First-principles data

Crystal & Symmetry & Functional & Result \\
\hline
hexagonal Y$_{6}$RhGa$_{2}$ & P-62m & r2SCAN & optical dielectric constant (real part, 633 nm) -0.51; imaginary permittivity ε″ at 633 nm 12 \\
SmPt₄In & #216 & r2SCAN & ΔH$_{f}$ -0.9 eV per atom \\
GdTc2P2 & I4/mmm & r2SCAN & Gd-5d N(E$_{F}$) per eV per Gd atom 0.44; Gd-4f N(E$_{F}$) per eV per Gd atom 0.050; Tc-4d N(E$_{F}$) per eV per Tc atom 0.91; P-3p N(E$_{F}$) per eV per P atom 0.092 \\
orthorhombic MoRh$_{5}$ & Cmmm & r2SCAN & density of states at the Fermi level 0.76 per eV per atom \\
RbKAs2O6 & C2/c & r2SCAN & energy separation between the two highest valence bands 0.00 eV \\
LiNpHfS4 & Imma & r2SCAN & nearest-neighbour Li–S distance 2.44 Å; nearest-neighbour Hf–S distance 2.54 Å; nearest-neighbour Np–S distance 2.77 Å \\
monoclinic Ca$_{2}$UO$_{5}$ (dicalcium uranate) & P2$_{1}$/c & r2SCAN & Pugh's ratio B/G 2.75; longitudinal sound velocity v$_{L}$ 5.10 km/s; transverse speed of sound 2.52 km/s; average speed of sound 2.83 km/s; Debye temp. 345 K; κ$_{L}$,min 0.95 W/m-K \\
rhombohedral Ba$_{2}$PtCu$_{6}$Ga & R-3m & r2SCAN & V/N 20 A^3/atom \\
MgCo4In & F-43m & r2SCAN & plasma frequency 6.41 eV; RMS Fermi velocity 5.02 ×10⁵ m/s; λ × ρ$_{0}$ 7.66 ×10⁻¹⁶ Ω m²; spin polarization of the current 56 % \\
trigonal LaAgMo$_{2}$O$_{8}$ (silver lanthanum molybdate) & P-3m1 & HSE06 & calculated direct band gap 4.75 eV; calculated band gap with SOC 4.68 eV \\
La4Rh3Si & Pmm2 & r2SCAN & La-5d N(E$_{F}$) per eV per La atom 0.52; La-4f N(E$_{F}$) per eV per La atom 0.062; Rh-4d N(E$_{F}$) per eV per Rh atom 0.24; Si-3p N(E$_{F}$) per eV per Si atom 0.60 \\
Na2LiZnBr5 & Cmc21 & r2SCAN+rVV10 shifted to the HSE06 gap & n(0) 1.80; electronic part of the relative permittivity (ε$_{el}$) 3.25; real refractive index (589 nm) 1.84; static electronic birefringence 0.021; refractive-index anisotropy at 589 nm 0.023; ν$_{d}$ 33 \\
cubic Ta$_{6}$RhPd & Pm-3 & r2SCAN & V/N 17 A^3/atom \\
tetragonal Rb$_{4}$OBr$_{2}$ & I4/mmm & r2SCAN+rVV10 & energy separation between the two highest valence bands 0.00 eV \\
InVO(PO4) & P-1 & r2SCAN+U & P 3p electron count per atom (filled states) 1.0; normalized first moment of the occupied P 3p projected density of states about the VBM -7.07 eV; O 2p electron count per atom (filled states) 5.0; normalized first moment of the occupied O 2p projected density of states about the VBM -4.57 eV \\
NiAs-type chromium antimonide & P6$_{3}$/mmc & r2SCAN & mean imaginary part of the interband dielectric function from 800 to 2500 nm 21 \\
Ag2Au3In2 & C2/m & r2SCAN & V/N 19 A^3/atom \\
orthorhombic Sc$_{3}$FeGa$_{5}$ & Amm2 & r2SCAN & m(Fe) 2.38 Bohr magnetons \\
monoclinic Be$_{2}$Si$_{2}$As$_{3}$P & C2 & HSE06 & calculated E$_{g}$ 1.6 eV \\
monoclinic C$_{8}$H$_{10}$BrN$_{3}$O$_{2}$ & Cc & r2SCAN+rVV10 & single-crystal elastic constant C46 0.4 GPa \\
KCeInSe3 & P21/m & r2SCAN+rVV10 & V/N 31 A^3/atom \\
BaPt3As3 & Pm-3n & r2SCAN & nearest-neighbour Pt–As distance 2.43 Å; nearest-neighbour Ba–Pt distance 3.85 Å \\
tetragonal RbLiZnO$_{2}$ & I-4m2 & r2SCAN & ab-plane effective electron mass 0.35 m₀; electron effective mass along c 0.37 m₀ \\
orthorhombic Sr$_{5}$GeSb$_{2}$ & Pnma & r2SCAN+rVV10 & conduction-band effective mass along b 0.40 m₀; electron effective mass along c 0.72 m₀; m$_{e}$* along a 0.90 m₀ \\